DFT results

hydroxylated α-cristobalite SiO2(101) (single silanols, 4.9 OH/nm²), surface O atom (bonded to Si, and to Si of the adsorbate; 0.1 Å above the adsorbate-free surface's top heavy atom) beside the adsorbed product of the step O-SiH(NMe2)2* + H → O-SiH(NMe2)* + HNMe2 (earlier: SiH(NMe2)3 binds at O-H and loses NMe2 as HNMe2), θ = 0.61 nm⁻²
functional: r2SCAN on r2SCAN+rVV10 geometries
remark: the product may have lower forms
atoms-in-molecules (AIM) charge on O in the ground state: -1.62 e
final-state partial charge on O from Bader analysis, including the charge of the core hole: -0.92 e

Mo(110) with adsorbed Mo(PF2)(PF3)
functional: optB88-vdW//rev-vdW-DF2
remark: the same calculation in rev-vdW-DF2 missed its lab check; some starts fell apart, so it may be short-lived
formation energy taking Mo(s), HF(g), PH3(g) and H2(g) as the reference states: -5.05 eV

Ruddlesden-Popper Sr2TiO4 with 1 La for Sr and 1 Al for Ti in 4 formula units, lowest arrangement found, stress-free, space group Pmm2
functional: DD-PBE0 on r2SCAN+rVV10 geometries
remark: not checked against measurements
computed band gap: 3.74 eV

gas-phase formation of BBr2I and HBr from BBr3 and HI by protonolysis
functional: transition-state theory with Eckart tunneling on PBE0-D3(BJ)//ωB97X-D3(BJ)
remark: the same calculation in ωB97M-V missed its lab check on rates
log10 k at 100 °C (high-pressure limit, k in cm³ molecule⁻¹ s⁻¹): -23.0
log10 k at 200 °C (high-pressure limit, k in cm³ molecule⁻¹ s⁻¹): -20.9
log10 k at 300 °C (high-pressure limit, k in cm³ molecule⁻¹ s⁻¹): -19.5
log10 k at 400 °C (high-pressure limit, k in cm³ molecule⁻¹ s⁻¹): -18.4

(111) surface of silicon with every outermost atom terminated by a single hydrogen atom, etch step (*Si)GeH2(OH) → *Si(OH) + GeH2(g) (GeH2 leaving), 1.15 nm² surface cell
functional: r2SCAN+rVV10
remark: the saddle covers only part of the step
Si-O distance at the transition state (a bond that the reaction forms): 1.99 Å
germanium–oxygen separation in the transition state for the bond that breaks: 1.97 Å
germanium–silicon separation in the transition state for the bond that breaks: 2.46 Å

Σ51 (117)[1-10] symmetric tilt grain boundary in rock-salt HfN
functional: r²SCAN
remark: not checked against measurements; the cut leaves faces that lie above the crystal's plain ones; may depend on the cell's size
W_sep (work of separation): 2.63 J/m2

amorphous In-Ga oxide (In:Ga = 1:5), O atom (bonded to 3 Ga at 1.88 to 1.95 Å) (the lower in coupling of 2 such), defect-free, quenched sample 2
functional: r2SCAN with semicore states
remark: such values missed their lab check; a learned potential made the glass
¹⁷O quadrupole coupling constant (C_Q): 4.28 MHz

rearranged configuration of the OH-covered amorphous InGaZnO4 surface after exchange of 6.9 OH groups per nm² for Cl, 1.16 nm² surface cell
functional: r2SCAN+rVV10
remark: a rebuilt layer, which a real surface needn't reach; from a provisional projection; one patch of a glass that a learned potential made
mean Cl-In ICOHP (added Cl bonded to 1 Ga and 1 In): -3.28 eV
mean Cl-In bond order ICOBI (added Cl bonded to 1 Ga and 1 In): 0.44
mean Cl-Ga ICOHP (added Cl bonded to 1 Ga and 1 In): -4.97 eV
mean Cl-Ga bond order ICOBI (added Cl bonded to 1 Ga and 1 In): 0.61

carbon-doped oxide (SiCOH) with one CH3 for every three Si (amorphous Si30C10O55H30 model), one H2 molecule, most stable site in a single supercell, center 2.77 Å from the nearest unperturbed host atom, shortest guest–host distance d(H–H) = 2.82 Å
functional: PBE0-D3(BJ) on r2SCAN+rVV10 geometries
remark: not checked against measurements; the glass is a bond-switching model
ΔE_sol (free gas → dissolved state, negative if exothermic): -0.14 eV

bare monoclinic HfO2(-111), one impact of a neutral 5 eV O atom, incident along the normal, aimed at a point 0.1 Å from the highest Hf atom, on a line that passes 1.69 Å from O at the top and 0.10 Å from Hf 0.9 Å below the top, slab at 0 K
functional: PBEsol molecular dynamics
remark: not checked against measurements; one trajectory, not a mean
maximum penetration depth of O below the topmost surface atom (negative if above it): -0.59 Å
greatest recoil energy of any of the slab's atoms: 1.73 eV

a-In–Ga–Zn–O with cation ratio In:Ga:Zn = 2:3:1, Ga atom (bonded to 5 O; 2.74 Å from the defect) at an O vacancy holding one H (charge -1; as H on metal; the missing O was bonded to 1 In and 2 Ga; nearest metals Ga at 1.6 Å, Ga at 2.2 Å, In at 2.5 Å, Ga at 2.7 Å and Ga at 3.5 Å)
functional: r²SCAN
remark: not checked against measurements; a learned potential made the glass; it may ionize in a larger cell; metals trap two of the electrons, and in HSE06 such forms are almost never as stable as charge +1; without the cell's charged background, about 0.2 eV higher per unit of positive charge; with the core hole its sign may differ
Ga 1s BE shift (initial state only) vs. mean Ga BE of the defect-free film: -0.39 eV
initial-state ΔBE(Ga 1s) vs. the same atom without the defect: -0.41 eV

the reaction CH3C(O)CHCCHC* → CH2C(O)CHCCHC* + H* on Ir(111)
functional: harmonic transition-state theory on rev-vdW-DF2
remark: this method missed its lab check on barriers
log10(k_1/s⁻¹), forward step, T = 200 °C: 5.4
log10(k_1/s⁻¹), forward step, T = 300 °C: 6.6
log10(k_1/s⁻¹), forward step, T = 400 °C: 7.4
log10 of the reverse rate coefficient in s⁻¹ per surface site at 300 °C, for unit coverages of the reacting species: 5.2

rock-salt TiC [Fm-3m], B on C's site
functional: GGA-PBEsol
remark: not checked against measurements
relaxation volume: 2.2 Å³
strain derivative of the formation energy under tensile biaxial strain in the (001) plane: -58 meV/%
slope of defect formation energy vs. axial tensile strain, uniaxial stress in the [100] direction: -24 meV/%

polar orthorhombic (Pca21) ZrO2 with Ti on 6.25% of the cation sites, (001) film at -2% biaxial strain, one quasi-random Zr30Ti2O64 cell
functional: r2SCAN+rVV10
remark: not checked against measurements
computed band gap (counting any defect levels): 3.46 eV

Co_S point defect in suspended monolayer 2H-MoS2
functional: dielectric-dependent range-separated hybrid r2SCAN
remark: such values missed their lab check
(+/0) level relative to the valence band maximum: 1.03 eV
(+/0) level's depth below the conduction band minimum: 1.72 eV
(+1/0) charge transition level relative to the vacuum level: -5.62 eV
(0/−) level relative to the valence band maximum: 2.18 eV
(0/−) level's depth below the conduction band minimum: 0.57 eV
(0/-1) charge transition level relative to the vacuum level: -4.47 eV

W/o-Hf0.5Zr0.5O2/W stack in short circuit ((001)-oriented Pca2_1 film, (110)-oriented metal), thickness 8 cation layers, ordered alloy, bcc-W strained to the film's in-plane lattice, single domain, abrupt interfaces, cubic fluorite as the polarization reference, top interface enriched by 1/2 F per outermost cation, polarization pointing up
functional: PBEsol on r2SCAN+rVV10 geometries
remark: the same calculation in HSE06 missed its lab check
electron barrier height for polarization directed away from the interface: 1.45 eV
conduction-band offset from the electrode Fermi level (P toward the interface): 1.68 eV
Φ_p (P pointing away from the interface): 2.62 eV
hole barrier height for polarization directed toward the interface: 2.39 eV